Calculations on a free-standing 0.66 nm thick (100) film of cobalt monosilicide in P2_13 (12-atomic-layer slab, Co/Si termination on both sides, each cut 1.32 Å above the adjacent Co/Si layer) with r2SCAN meta-GGA (remark: not checked against measurements; magnetic here, unlike the bulk, perhaps spuriously) yield an energy per atom relative to the bulk crystal at 0 K of 0.510 eV atom⁻¹ and an energy relative to bulk, normalised to the nominal surface area (T = 0 K) of 2.55 J/m2. Calculations on a free-standing 1.78 nm thick (101) film of tungsten silicide in I4/mmm (18 atomic layers thick, Si surface and W subsurface layers on each side, 0.99 Å apart before relaxation) with RPBE on rescaled r²SCAN geometries (remark: not checked against measurements) yield an energy per atom relative to the bulk crystal at 0 K of 0.187 eV atom⁻¹ and an energy relative to bulk, normalised to the nominal surface area (T = 0 K) of 1.95 J/m2. Calculations on a free-standing 0.44 nm thick (110) film of Ag in Fm-3m (3 atomic layers) with RPBE on rescaled r²SCAN geometries (remark: not checked against measurements) yield an energy per atom relative to the bulk crystal at 0 K of 0.352 eV atom⁻¹ and an energy relative to bulk, normalised to the nominal surface area (T = 0 K) of 0.68 J/m2. Calculations on a free-standing 1.71 nm diameter [110] nanowire of molybdenum in Im-3m (65-atom repeat unit) with PBEsol on rescaled r²SCAN geometries (remark: not checked against measurements) yield an energy per atom relative to the bulk crystal at 0 K of 0.766 eV atom⁻¹ and an energy relative to bulk, normalised to the nominal surface area (T = 0 K) of 3.39 J/m2. With RPBE on rescaled r²SCAN geometries, we obtain for a free-standing 3.13 nm thick (100) film of rhodium aluminide in Pm-3m (21-atomic-layer slab with two Al-terminated surfaces) (remark: not checked against measurements) a per-atom excess energy E_exc vs. bulk (0 K, extra atoms vs. Al metal) of 0.081 eV atom⁻¹ and a surface energy per nominal area at 0 K (excess atoms referenced to Al metal) of 1.50 J/m2. Calculations on a free-standing 0.27 nm thick (110) film of iridium in Fm-3m (2-layer slab) with r2SCAN meta-GGA (remark: not checked against measurements) yield an energy per atom relative to the bulk crystal at 0 K of 1.375 eV atom⁻¹ and an energy relative to bulk, normalised to the nominal surface area (T = 0 K) of 2.10 J/m2. With r2SCAN meta-GGA, we obtain for a free-standing 4.05 nm thick (110) film of nickel monoaluminide in Pm-3m (20-layer slab) (remark: not checked against measurements) an energy per atom relative to the bulk crystal at 0 K of 0.064 eV atom⁻¹ and an energy relative to bulk, normalised to the nominal surface area (T = 0 K) of 1.78 J/m2. Calculations on a free-standing 1.83 nm thick (001) film of titanium monoaluminide in P4/mmm (9 atomic layers thick, Al-terminated on both sides, indices refer to the four-atom unit cell) with r2SCAN meta-GGA (remark: not checked against measurements) yield a per-atom excess energy E_exc vs. bulk (0 K, extra atoms vs. Al metal) of 0.148 eV atom⁻¹ and a surface energy per nominal area at 0 K (excess atoms referenced to Al metal) of 1.35 J/m2.